Computed values

Task: estimate the transition-state theory on HSE06-D3(BJ)//r2SCAN+rVV10 result for dichlorobis(cyclopentadienyl)hafnium adsorbed on a full inhibitor layer of bis(dimethylamino)dimethylsilane (bound by SiMe2(NMe2)2 + H* → SiC4H12N* + C2H7N; 2.1 per nm²) on amorphous SiO2 surface with an OH density of 4.1 nm⁻² (10 Pa gas pressure, 1.45 nm² cell) (remark: not checked against measurements; one patch of a glass that a learned potential made; the slab has a lower form; with estimated vibrations).
Answer: log10 of the equilibrium fractional coverage by the intact molecule, ignoring reactions (250 °C) -5.5